Calculated properties

At the HISS level, a regular Si-N bond near the interface of nitrided SiO2 on the polar faces of 4H-SiC (0.3 Å into the amorphous SiO2 from interface 1, the Si face, (0001), of 4H-SiC against nitrided SiO2, total charge 0, reaction: Si-N + HF → Si-F + H-N) (remark: one path at one site in one model; an end point may not be fully relaxed; the path dips below its start; not checked against measurements) shows an energy of the initial state relative to the neutral site alone and HF in the gas of 0.54 eV.
At the CCSD(T) with measured sublimation enthalpies and rev-vdW-DF2's formation energy of the solid level, the reaction Cu(P(CH3)3)(acac)(g) + 2.806 Al(CH3)3(g) → CuAl2(s) + 0.8056 Al(acac)(CH3)2(g) + P(CH3)3(g) + 0.4861 CH2CCHCCH(g) + 7/18 CO(g) + 119/24 CH4(g) (acac: acetylacetonate) shows a reaction enthalpy at 298 K of -2.18 eV.
At the HSE06 on r2SCAN geometries level, an O atom (bonded to 1 In and 2 Ga; 3.27 Å from the defect) at an O vacancy (charge 0; the missing O was bonded to 1 In and 2 Ga; nearest metals Ga at 1.5 Å, In at 1.9 Å, Ga at 2.4 Å, Ga at 3.3 Å and Ga at 3.7 Å) in amorphous In-Ga-Zn oxide (In:Ga:Zn = 2:3:1) (remark: such values missed their lab check; a learned potential made the glass) shows a quadrupole coupling C_Q of ¹⁷O of 2.52 MHz.
According to DFT (r2SCAN), bismuth diffusion via vacancies in molybdenum phosphide [P-6m2, #187] (occupying the Mo lattice site, associated with a missing Mo atom) (remark: not checked against measurements; a structure wasn't relaxed in its final electronic state) has a solute-vacancy binding energy (positive if they attract) of 0.51 eV.
At the r2SCAN-D4/SMD//B3LYP-D4 level, the reaction between HF and Ga(OH)2(NHGaF2(H2O))(H2O) in water yielding Ga(OH)2(NH2)(H2O) and GaF3(H2O) (in pure water, 1 M undissociated molecules, continuum solvation only) (remark: checked against only a few measurements; the continuum hydrates HF too weakly) shows a Gibbs energy of reaction at 25 °C of -34.3 kJ/mol.
At the HSE06 on r2SCAN+rVV10 geometries level, m-phase Hf0.5Zr0.5O2 (P21/c) containing strontium at 6.25% and niobium at 12.5% of all cations (fully relaxed, single Hf13Zr13Nb4Sr2O64 SQS) (remark: not checked against measurements) shows a highest filled level relative to the polar Pca21 phase's (aligned at the anions) of -0.01 eV and a lowest empty level relative to the polar Pca21 phase's (aligned at the anions) of -0.04 eV.
According to DFT (r2SCAN), a Zn atom (bonded to 4 O; 3.83 Å from the defect) at an O vacancy (charge 0; the missing O was bonded to 1 In and 3 Zn; nearest metals In at 1.7 Å, Zn at 1.8 Å, Zn at 2.1 Å, Zn at 2.5 Å and In at 3.3 Å) in amorphous In-Zn oxide (In:Zn = 1:3) (remark: not checked against measurements; a learned potential made the glass; it may ionize in a larger cell; with the core hole its sign may differ) has an initial-state Zn 1s binding-energy shift (relative to its element's mean in the defect-free film) of -0.16 eV and an initial-state Zn 1s binding-energy shift (relative to the same atom without the defect) of 0.01 eV.
According to harmonic transition-state theory on rev-vdW-DF2, CH3CH2I* → CH3CHI* + H* on Ru(0001) already carrying 5.9 × 10¹⁴ Cl adatoms/cm² (cell cross-section 1.02 nm^2) (remark: this method missed its lab check on clean surfaces' barriers; the barrier may be too high, as the path starts above the reactants' lowest state) has a log10 of the forward rate constant in s⁻¹ (200 °C) of 3.8, a log10 of the forward rate constant in s⁻¹ (300 °C) of 5.3, a log10 of the forward rate constant in s⁻¹ (400 °C) of 6.3 and a log10 of the backward rate constant in s⁻¹ (300 °C, per site at unit coverages) of 7.6.
At the HSE06 on r2SCAN geometries level, an O atom (bonded to 2 In and 1 Ga at 1.87 to 2.33 Å) in non-crystalline In-Ga oxide of metal composition In:Ga = 3:1 (quenched, defect-free, sample ID 7) (remark: such values missed their lab check; a learned potential made the glass) shows a quadrupole coupling C_Q of ¹⁷O of -3.69 MHz.
At the DFT (r2SCAN) level, Mg migration by the vacancy mechanism in NbC [Fm-3m] (on Nb's site, paired with a vacancy of Nb) shows a Bader charge of Mg (in the lowest state) of 1.70 e, a magnetic moment of Mg (in the lowest state) of 0 μB, a relaxation volume (in the lowest state) of -3.3 Å³ and a shortest Mg-C distance (in the lowest state) of 2.27 Å.
At the PBEsol on HSE06 geometries level, the complex formed by hydrogen in an interstitial position and a nitrogen atom occupying an oxygen lattice site in α-quartz germania (charge +1, spin 1/2, about C1 symmetry, nucleus: Ge with 3 O at 1.71 to 1.73 Å and 1 N at 1.91 Å, 1.91 Å from the atom with the most spin, mean of 2 alike) (remark: the isotropic part lacks core polarization) shows an isotropic ⁷³Ge hyperfine coupling a of 11.8 MHz and an axial ⁷³Ge hyperfine coupling b (A∥ = a + 2b) of 0.47 MHz.
According to hybrid DFT (HSE06), the complex formed by a vanadium atom occupying a silicon lattice site and carbon on the silicon site in 4H-silicon carbide (4H polytype, charge 0, spin 1/2, on the quasi-cubic site of Si and the quasi-cubic site of Si, about C1 symmetry, nucleus: C with 4 C at 1.62 to 1.67 Å, part of the defect, 3.07 Å from the atom with the most spin) has an isotropic ¹³C hyperfine coupling a of 21.8 MHz, an axial ¹³C hyperfine coupling b (A∥ = a + 2b) of 1.68 MHz, a net spin on the atom (in its Voronoi cell) of 0.013 electrons, a net s spin on the atom (in its PAW sphere) of 0.003 electrons and a net p spin on the atom (in its PAW sphere) of 0.008 electrons.
According to HSE06 on r2SCAN geometries, a metal with a share of the trapped electrons at an O vacancy holding one H (charge -1; with two electrons trapped on metals) in a-In–Ga–Zn–O with cation ratio In:Ga:Zn = 4:2:3 (remark: such values missed their lab check, which had only other elements; a learned potential made the glass; most sites may ionize in a larger cell; some sites include a lasting rearrangement of the glass; most sites are probably less stable than at charge +1) has a size of the quadrupole coupling C_Q of ¹¹⁵In (mean over the 10 sites where it's bonded to 4 O) of 249 MHz and a size of the quadrupole coupling C_Q of ¹¹⁵In (mean over the 5 sites where it's bonded to 5 O) of 221 MHz.
At the DFT-PBEsol level, the band of the C-C stretch of CH bonded to two C and Hf (2 modes per cell) at the reacting site after the step Si-H* + HfCp(NMe2)3 → Si-Hf(C5H5)(NMe2)2* + HNMe2 on dimerized Si(100) slab (2×1 reconstruction, one terminal H per dimer atom) (supercell cross-section 1.2 nm²) (remark: not checked against measurements; the product may have lower forms) shows an infrared intensity (per cell, field normal to the surface) of 0.5 km/mol.
According to PBEsol (partly with r2SCAN force constants) + T-matrix and Boltzmann transport, a boron atom occupying an indium lattice site in wurtzite indium(III) nitride [P63mc, #186] (q = +1, spin 1/2, with off-center relaxation of B, defects at 1×10²⁶ m⁻³, phonon-electron scattering omitted) (remark: the same calculation in r2SCAN missed its lab check on dopants that give free carriers; the defect's scattering is probably a little low; leaves out scattering by the defect's spin or reorientation; from a small supercell, whose images affect the defect strongly; the host's gap nearly or wholly closes in this functional; sensitive to a small gap between the defect's levels) has a mean phonon-defect scattering rate from the force-constant change alone (0.5 THz) of 0.049 ns⁻¹, a mean phonon-defect scattering rate from the force-constant change alone (1 THz) of 0.82 ns⁻¹, a mean phonon-defect scattering rate from the force-constant change alone (1.5 THz) of 5.1 ns⁻¹, a mean phonon-defect scattering rate from the force-constant change alone (2 THz) of 23 ns⁻¹, a mean phonon-defect scattering rate from the force-constant change alone (3 THz) of 66 ns⁻¹ and a mean phonon-defect scattering rate from the force-constant change alone (4 THz) of 75 ns⁻¹.
At the HSE06//r2SCAN+rVV10 level, the reaction N(surface) + 3 HBr(g) → 3 Br(surface) + NH3(g) on reconstructed clean β-Si3N4(0001) surface after replacement of 2.0 N atoms per nm² with 3 Br each (1.50 nm^2 surface supercell) (remark: not checked against measurements; a rebuilt layer, which a real surface needn't reach; its edge-sharing tetrahedra may be unusually reactive) shows a mean reaction energy (from zero up to this coverage) of -6.87 eV and a mean reaction energy (from 1.3 per nm² up to this coverage) of -7.22 eV.
According to a mean-field microkinetic model on optB88-vdW//rev-vdW-DF2 (worse than guessing on published processes), thermal ALD of CoSi2 on Si-terminated CoSi2(111) from CoCp(CO)2, then SiHCl3, then H2 (doses: 10 Pa for 2 s then 100 Pa for 10 s then 100 Pa for 10 s, with 5 s purges) (remark: this model missed its lab check; growth from the precursor alone may be false; the model has no sink for the precursor's carbon, so any that stays limits growth; saturation is unsure, as dense layers rebuild the surface; self-limited growth, off the film's composition, with solid C favoured) has a net Co growth per cycle (300 °C) of 2.1 atoms/nm², a net Si growth per cycle (300 °C) of 2.2 atoms/nm², a net Co growth per cycle (400 °C) of 3.2 atoms/nm² and a net Si growth per cycle (400 °C) of 3.2 atoms/nm².
At the rev-vdW-DF2 level, solid Cr(C14H17)2 (C14H17 has SMILES Cc1cc2c(C)c(C)c(C)c(C)c2[cH-]1) (molecular crystal, space group C2/c, 2 formula units per primitive cell) (remark: this method missed its lab check on differences between like compounds; this functional's sublimation energies depend on the pseudopotentials) shows a static sublimation energy (no vibrations) of 156.0 kJ/mol, a sublimation enthalpy at 298 K (estimated as the static energy minus 2RT) of 151.0 kJ/mol, an energy to separate the crystal into unrelaxed molecules of 174.6 kJ/mol and an energy change of a free molecule on relaxing from its shape in the crystal of -18.6 kJ/mol.
At the rev-vdW-DF2 level, the reaction Co(iPr-dad)2* → Co(CH3CH(CH3)NCHCNCH(CH3)CH3)(iPr-dad)* + H* on Co/Si-terminated CoSi(100) precovered with 5.1 Cl per nm² (1.56 nm² cell, iPr-dad: 1,4-diisopropyl-1,4-diazabutadiene) (remark: this method missed its lab check on clean surfaces' barriers; the barrier may be far too high, as the path may not begin at the reactant's lowest pose; it binds differently on the clean surface) shows an energy of the transition state less that on the clean surface, both relative to the gas of 0.21 eV.
At the LAK ΔSCF on r2SCAN geometries level, an O atom (of a hydroxyl; neighbours Ga at 1.82 Å (which has 4 O), Ga at 2.04 Å (4 O); H at 0.979 Å; 0.98 Å from the defect) at interstitial H (charge -1; as a hydroxyl; nearest metals Ga at 2.4 Å, Ga at 2.6 Å, Ga at 3.0 Å, Ga at 3.4 Å and Ga at 3.4 Å) in amorphous Ga2O3 (remark: a learned potential made the glass; metals trap two of the electrons; includes a lasting rearrangement of the glass; without the cell's charged background, about 0.2 eV higher per unit of positive charge) shows a core-level O 1s binding-energy shift (relative to its element's mean in the defect-free film) of 1.10 eV.
According to DFT (r2SCAN), a Si dangling bond (backed by three Si) with added SH near the interface of nitrided SiO2 on Si(001) (1.4 Å into the Si from interface 1) (remark: one site in one model; shallow levels aren't counted; a lower structure may be missing; its depth differs with its charge) has a stable charge across the gap of Si of 0.00 e.
According to ωB97M-V//ωB97X-D3(BJ), the gas-phase protolysis Rh(cod)Cp + HBr → Rh(cod)Br + CpH (cod: 1,5-cyclooctadiene) has a Eckart tunneling factor at the highest transition state (100 °C) of 1, a Eckart tunneling factor at the highest transition state (200 °C) of 1, a Eckart tunneling factor at the highest transition state (300 °C) of 1 and a Eckart tunneling factor at the highest transition state (400 °C) of 1.
According to hybrid DFT (HSE06), the complex formed by a missing zinc atom and gallium on the zinc site in IGZO [P2/m, #10] (ordered cations, spin moment of 1 μB in the 0 charge state and 0 μB in the -1 charge state) (remark: one charge is never the lowest (negative U); the carrier changes its orbital on the way; from an extrapolated curve; such barriers missed their lab check, and real ones can be far lower) has a classical capture barrier from the configuration-coordinate curves (hole capture at charge -1) of 0.00 eV.
At the LDA on r2SCAN+rVV10 geometries level, a (111) slab in vacuum with 5 cation layers cleaved from bulk cubic HfO2 (space group P-43m) (double-sided H2O adsorption, 4 per side per 44 Å² cell) (remark: not checked against measurements; the film left that phase as it relaxed, and what it became depends on the search) shows an excess energy per surface area (mean of both faces, relative to the crystal and free H2O at 0 K) of -0.877 J/m² and an energy relative to the bulk monoclinic (P21/c) phase and free H2O at 0 K of -115.3 meV per cation.
At the transition-state theory with Eckart tunneling on CCSD(T)//ωB97X-D3(BJ) level, the gas-phase conversion of HfCl3F to HfCl4 via protonolysis by HCl with release of HF (remark: the same calculation in ωB97M-V missed its lab check on rates; its basis overbinds saddles with such heavy atoms, so the barrier is probably too low) shows a log10 of the rate constant in cm³ molecule⁻¹ s⁻¹ (100 °C, high-pressure limit) of -17.1, a log10 of the rate constant in cm³ molecule⁻¹ s⁻¹ (200 °C, high-pressure limit) of -16.3, a log10 of the rate constant in cm³ molecule⁻¹ s⁻¹ (300 °C, high-pressure limit) of -15.7 and a log10 of the rate constant in cm³ molecule⁻¹ s⁻¹ (400 °C, high-pressure limit) of -15.3.
According to DFT (r2SCAN), N bound to the Al vacancy in trinickel aluminide [Pm-3m, #221] (N with 5 NN Ni, one host atom moved: Ni_Ni → Ni_Al) (remark: run without spin, though r2SCAN would give the crystal moments) has a Bader charge of N of -0.99 e and a Bader volume of N of 8.3 Å³.
At the DFT-PBEsol level, chromium in an interstitial position in wurtzite beryllia (in the most stable geometry along its diffusion pathway) (remark: a rival form or path lies close; the supercell may bias an open shell's anisotropy; not checked against measurements) shows a lowest principal value of the elastic dipole (positive if it expands the crystal) (charge +3, Fermi level at the valence band top) of 17.2 eV, a middle principal value of the elastic dipole (positive if it expands the crystal) (charge +3, Fermi level at the valence band top) of 17.2 eV and a highest principal value of the elastic dipole (positive if it expands the crystal) (charge +3, Fermi level at the valence band top) of 42.2 eV.
At the DD-r2SCAN level, the complex formed by a missing arsenic atom and a beryllium atom occupying a gallium lattice site in zinc-blende gallium(III) arsenide [F-43m, #216] (total magnetization (μB): 1 for q = -1, 0 for q = -2) (remark: one charge is never the lowest (negative U); the pair isn't bound at some charges; one vibration describes it poorly; the carrier moves to other atoms on the way, and a lower barrier may exist; such barriers missed their lab check, and real ones can be far lower) shows a Marcus capture barrier (hole capture at charge -2) of 0.22 eV.
According to RPBE, Al-for-Ru substitution at the coincidence-site-lattice interface of RuAl(110) with O-terminated α-quartz SiO2(0001) (antisite areal density 1/1.26 nm⁻², 10:6 coincidence-site supercell, twisted by 0°, with 1.1% and -1% strain on SiO2) (remark: the same calculation in r2SCAN missed its lab check; an idealized interface, with no sites tried inside the SiO2; the partner has distorted; the host has moments that may be an artifact; the interface was relaxed in a higher electronic state; the conductor would break within itself first; the fracture surfaces are metastable; the bare oxygen-rich face may have a lower form) has a Rice-Wang change in the work of separation per antisite atom (negative if embrittling) (antisite atom on the RuAl fracture surface) of 0.40 eV.
According to RPBE on rescaled r2SCAN geometries, O trapped at a vacancy of Si in VSi2 [P6222] (O next to 1 Si and 2 V) (remark: not checked against measurements) has a binding energy of interstitial O to the vacancy (positive if they attract, without zero-point energy) of 1.86 eV and a binding energy of interstitial O to the vacancy (positive if they attract, with zero-point energy from r2SCAN) of 1.88 eV.
According to DFT (r2SCAN), an aluminum atom occupying a scandium lattice site in C-type scandia (scandium site having 6 oxygen neighbours, mean distance 2.12 Å, excess of spin-up over spin-down worth 1 μB at charge +1 and 0 μB at charge 0, charge 0 relaxed to a metastable form) (remark: such energies were too low in their lab check) has a vertical emission energy if radiative (electron capture at charge +1) of 3.21 eV and a vertical photoionization energy (hole release from charge +1) of 1.23 eV.
According to HSE06-D3(BJ)//r2SCAN+rVV10, the reaction O-H* + TiCp(NMe2)3 → O-Ti(C5H5)(NMe2)2* + HNMe2 (first ligand exchange) on hydroxylated α-Al2O3(0001) slab carrying 15.3 bridging OH groups per square nanometre (slab area 1.37 nm² per cell) (remark: r2SCAN+rVV10 missed its lab check on barriers; a lower path may exist) has an activation barrier (from the adsorbed state) of 1.56 eV, a transition-state energy (relative to the separated reactants) of 0.43 eV and a reverse barrier (from the adsorbed products) of 0.09 eV.